At the PBEsol+DMFT at 600 K with a fixed double counting, paramagnetic level, VCo4 [I4/m] (double counting: fixed, bands: pbesol, kelvin: 600) shows a paramagnet's gap by DMFT of 0.0 eV, a mass enhancement by DMFT of 1.72, an electronic heat capacity coefficient γ by DMFT, per formula unit of 39.1 mJ/(mol K²), a paramagnet's largest lasting local moment along one axis by DMFT of 0.44 μB and a largest instantaneous local moment along one axis by DMFT of 1.88 μB.
At the r2SCAN level, Nb$_2$FeCo intermetallic [Fm$\bar{3}$m, #225] shows an energy of formation of -0.02 eV/atom.
According to PBEsol, a (10$\bar{1}$0)-oriented surface of Ru$_3$Rh intermetallic [P6$_3$/mmc, #194] has a work function of 5.08 eV.
According to PET-OMat, harmonic, on a structure that the potential relaxed and DFT didn't, potassium iron telluride (K$_4$FeTe$_3$) [C2/c, #15] has a lowest optical phonon at Γ (negative if imaginary) by a learned potential of -20 cm⁻¹, a highest phonon at Γ without the LO shift by a learned potential of 199 cm⁻¹, a lowest phonon among the waves that double the cell (negative if imaginary) by a learned potential of -20 cm⁻¹, a most imaginary phonon (negative, or 0 if there is none) by a learned potential of -20 cm⁻¹ and a top of the phonon spectrum by a learned potential of 199 cm⁻¹.